Simulation summary

Cs2 Mn3 Te4 (space group Ibam), neutral missing manganese atom (V(Mn)) (site 2 of 2), 36 atoms/cell by r2SCAN (remark: not the ground state) -> mean radial displacement of the defect's first coordination shell (positive outward) 0.123 Å, displacement d_max of the most displaced host atom 0.215 Å
Ta3NbMo2 (space group P4/mmm), neutral Mo vacancy, 24-atom cell by r2SCAN -> mean radial displacement of the defect's first coordination shell (positive outward) -0.012 Å, displacement d_max of the most displaced host atom 0.024 Å
Ga1 N3 Y4 (space group P63/mmc), neutral missing yttrium atom (V(Y)) (6-fold site), 48 atoms/cell by r2SCAN -> mean radial displacement of the defect's first coordination shell (positive outward) 0.210 Å, displacement d_max of the most displaced host atom 0.218 Å
S2 Se2 Sn1 Ti1 (space group P-3m1), neutral sulfur-on-tin antisite defect (S(Sn)), 54 atoms/cell by r2SCAN+D3(BJ) -> mean radial displacement of the defect's first coordination shell (positive outward) -0.107 Å, displacement d_max of the most displaced host atom 0.114 Å
MoFeGa (space group P-62m), neutral Mo vacancy, 27-atom cell by PBEsol -> mean radial displacement of the defect's first coordination shell (positive outward) -0.019 Å, displacement d_max of the most displaced host atom 0.218 Å
ordered Cd0.75Hg0.25Se0.5Te0.5 (space group Amm2), neutral missing selenium atom (V(Se)) (next to 2 Cd and 2 Hg), 32 atoms/cell by r2SCAN -> mean radial displacement of the defect's first coordination shell (positive outward) -0.099 Å, displacement d_max of the most displaced host atom 1.946 Å
ordered GaP0.625Sb0.375 (space group R3), neutral antimony-on-gallium antisite defect (Sb(Ga)) (next to 4 P), 32 atoms/cell by r2SCAN -> mean radial displacement of the defect's first coordination shell (positive outward) 0.151 Å, displacement d_max of the most displaced host atom 0.256 Å
Al1 Au2 Hf3 (space group Fd-3m), neutral missing aluminum atom (V(Al)), 24 atoms/cell by r2SCAN -> mean radial displacement of the defect's first coordination shell (positive outward) -0.058 Å, displacement d_max of the most displaced host atom 0.058 Å
B2 Ga1 P3 (space group Cm), neutral missing boron atom (V(B)) (site 4 of 4), 24 atoms/cell by r2SCAN (remark: doubtful: the cell, or its vacuum, may be too small for this result) -> mean radial displacement of the defect's first coordination shell (positive outward) 0.292 Å, displacement d_max of the most displaced host atom 0.647 Å
As1 Li1 Mn1 (space group P4/nmm), neutral arsenic-on-manganese antisite defect (As(Mn)), 24 atoms/cell by PBEsol -> mean radial displacement of the defect's first coordination shell (positive outward) 0.209 Å, displacement d_max of the most displaced host atom 0.213 Å
ordered Hf0.75Ti0.25Se1.5Te0.5 (space group P2/m), neutral titanium-on-tellurium antisite defect (Ti(Te)), 24 atoms/cell by r2SCAN+D3(BJ) -> mean radial displacement of the defect's first coordination shell (positive outward) -0.121 Å, displacement d_max of the most displaced host atom 0.233 Å
Ba1 O2 (space group Cmce), neutral missing oxygen atom (V(O)) (site 2 of 2), 24 atoms/cell by r2SCAN -> mean radial displacement of the defect's first coordination shell (positive outward) -1.169 Å, displacement d_max of the most displaced host atom 1.176 Å
Hf3 N7 Zr4 (space group R3), neutral missing zirconium atom (V(Zr)) (site 2 of 2), 28 atoms/cell by r2SCAN -> mean radial displacement of the defect's first coordination shell (positive outward) 0.077 Å, displacement d_max of the most displaced host atom 0.115 Å
Ge1 Si1 Zr3 (space group C2/m), neutral missing zirconium atom (V(Zr)) (next to 2 Ge and 4 Si), 30 atoms/cell by r2SCAN -> mean radial displacement of the defect's first coordination shell (positive outward) -0.021 Å, displacement d_max of the most displaced host atom 0.101 Å
ordered Ga0.75Al0.25As (space group P3m1), neutral aluminum-on-gallium antisite defect (Al(Ga)) (site 3 of 6), 48 atoms/cell by r2SCAN -> mean radial displacement of the defect's first coordination shell (positive outward) -0.001 Å, displacement d_max of the most displaced host atom 0.004 Å
ordered Sc0.5In0.125Ga0.375N (space group P3m1), neutral missing nitrogen atom (V(N)) (site 8 of 8), 48 atoms/cell by r2SCAN -> mean radial displacement of the defect's first coordination shell (positive outward) -0.076 Å, displacement d_max of the most displaced host atom 0.242 Å
CuMnSnSe4 (space group Imma), neutral Cu vacancy, 28-atom cell by PBEsol -> mean radial displacement of the defect's first coordination shell (positive outward) 0.014 Å, displacement d_max of the most displaced host atom 0.060 Å
As3 Be4 Rb1 (space group P4/mmm), neutral missing beryllium atom (V(Be)), 32 atoms/cell by r2SCAN -> mean radial displacement of the defect's first coordination shell (positive outward) -0.025 Å, displacement d_max of the most displaced host atom 0.105 Å
ordered ZnS0.375Te0.625 (space group Pm), neutral missing sulfur atom (V(S)) (site 3 of 3), 32 atoms/cell by r2SCAN -> mean radial displacement of the defect's first coordination shell (positive outward) -0.097 Å, displacement d_max of the most displaced host atom 0.896 Å
Pd3 Ti1 Zn2 (space group P4/mmm), neutral titanium-on-zinc antisite defect (Ti(Zn)), 24 atoms/cell by r2SCAN -> mean radial displacement of the defect's first coordination shell (positive outward) 0.004 Å, displacement d_max of the most displaced host atom 0.064 Å
Cu5 O8 Zn1 (space group F-43m), neutral missing oxygen atom (V(O)) (next to 4 Cu), 28 atoms/cell by r2SCAN -> mean radial displacement of the defect's first coordination shell (positive outward) 0.133 Å, displacement d_max of the most displaced host atom 0.472 Å
Ag1 Ba1 O2 (space group P4/mmm), neutral missing barium atom (V(Ba)), 32 atoms/cell by r2SCAN -> mean radial displacement of the defect's first coordination shell (positive outward) 0.152 Å, displacement d_max of the most displaced host atom 0.153 Å
Hf4S3Se4Te (space group Pm), neutral Se-on-S antisite (site 3 of 3), 24-atom cell by r2SCAN+D3(BJ) -> mean radial displacement of the defect's first coordination shell (positive outward) 0.030 Å, displacement d_max of the most displaced host atom 0.039 Å
Mg2Ti3AlS8 (space group R-3m), neutral Mg-on-Ti antisite, 28-atom cell by r2SCAN -> mean radial displacement of the defect's first coordination shell (positive outward) 0.054 Å, displacement d_max of the most displaced host atom 0.070 Å